Simulation summary

[PBEsol] rhombohedral ZnCdTiSnO6 (R3, no. 146): electron band mass = 0.36 m_e
[LDA] matlockite-type BiOI: electron band mass = 0.25 m_e
[PBE] CsPbBrCl2 perovskite (P4/mmm, no. 123): electron band mass = 0.22 m_e
[r2SCAN+rVV10] Mg2Zn2Cd2SSe5 (P3m1): electron band mass = 0.17 m_e
[GLLB-SC] BaPbS2 (R-3m): electron band mass = 0.34 m_e
[rev-vdW-DF2] orthorhombic WMoTe4 (Pmma, no. 51), sheet, 1 ML: electron band mass = 0.45 m_e
[MS2] InGa5P3Sb2As (Pm): electron band mass = 0.08 m_e
[PBEsol] orthorhombic MgZnGeO4 (Imma, no. 74): electron band mass = 0.30 m_e